Calculated properties

[r2SCAN] hydrogen interstitial defect in a-In-Sc-O, In/Sc = 5/1, avg. over sites (remark: a learned potential made the glass; probably too shallow; leaves out levels buried in the valence band, so may be too shallow): filled Kohn-Sham level of H relative to the conduction band minimum (charge -1) = -1.26 eV